the Zr₂Ni₂Sn (100) surface (space group P4₂/mnm, no. 136) (10.5 Å film) was studied in hybrid DFT (HSE06), where its WF equals 3.52 eV.
the Nb₅Pt₄Cu (110) surface (space group P4/mmm, no. 123) (3.9 Å film) was studied in DFT (PBEsol) (remark: doubtful), where its D(E) averaged from about 0.2 eV below to about 0.2 eV above EF equals 1.204 states/eV per atom.
Within PET-OMAD-S (machine-learned potential), LaPt₂Ga (space group P6₃/mmc, no. 194) is found to have a B0 of 103 GPa.
Within vdW-DF-cx, Hf₄Zr₃TiO₄ (space group Cm, no. 8) (remark: doubtful: it includes the strain energy of another functional's geometry) is found to have a formation enthalpy of -1.90 eV atom⁻¹.